{"formula": "triclinic BaAg2SiS3Se", "sg": "P1, triclinic", "xc": "r²SCAN", "hole conductivity effective mass (directional harmonic mean) [m_0]": 0.440}
{"formula": "trigonal ZrSn2S4Se2", "sg": "P3m1, trigonal", "case": "at a pressure of 3 GPa", "xc": "LDA", "calculated Eg^dir [eV]": 0.999}
{"formula": "BaAl2H2", "sg": "P-3m1", "xc": "PET-OMAD-S (machine-learned potential)", "G_VRH [GPa]": 32.85, "Young's modulus (Voigt–Reuss–Hill average) [GPa]": 77.06, "C11 [GPa]": 105.1, "C12 [GPa]": 24.66, "C13 [GPa]": 22.12, "C33 [GPa]": 41.13}
{"formula": "orthorhombic Hf2Nb2C3N", "sg": "Pmmm, orthorhombic", "xc": "LDA (VWN)", "near-Fermi-level density of states (DOS, window half-width ≈ 0.2 eV) [states/eV per atom]": 0.245}
{"formula": "Pd2Mg3", "sg": "P-3m1", "xc": "HISS", "near-Fermi-level density of states (DOS, window half-width ≈ 0.2 eV) [states/eV per atom]": 0.310}
{"formula": "tetragonal GaGe2Sb", "sg": "I-42d, tetragonal", "case": "at a pressure of 1.5 GPa", "xc": "HSE06", "atomic volume [Å^3/atom]": 26}
{"formula": "monoclinic MgAgInAl", "sg": "Cm, monoclinic", "xc": "GGA-PBEsol", "atomic volume [Å^3/atom]": 21}
{"formula": "Ti2N2O", "sg": "Cmc21", "xc": "LDA", "atomic volume [Å^3/atom]": 16}
{"formula": "rhombohedral SrAg2PbCl6", "sg": "R-3, rhombohedral", "xc": "r²SCAN", "electron effective mass [m_0]": 0.73}
{"formula": "Mg2CuIn", "sg": "Cmmm", "xc": "PET-OMat-S (machine-learned potential)", "G_VRH [GPa]": 20.10, "Young's modulus (Voigt–Reuss–Hill average) [GPa]": 53.36, "ν_VRH": 0.328, "vL (polycrystal) [km/s]": 4.016, "S-wave velocity of the polycrystalline material [km/s]": 2.034, "Debye temperature from elastic constants [K]": 252.6}
{"formula": "hexagonal WS", "sg": "P-6m2, hexagonal", "xc": "HSE12", "near-Fermi-level density of states (DOS, window half-width ≈ 0.2 eV) [states/eV per atom]": 0.617, "mean Fermi velocity ⟨vF⟩ [10⁵ m/s]": 7.797}
{"formula": "trigonal ordered Hg0.5Cd0.5S", "sg": "P3m1, trigonal", "xc": "GGA-PBEsol", "C33 [GPa]": 93.59, "C44 [GPa]": 13.85, "ν_VRH": 0.376, "vL (polycrystal) [km/s]": 3.645, "S-wave velocity of the polycrystalline material [km/s]": 1.626, "Debye temperature from elastic constants [K]": 186.4}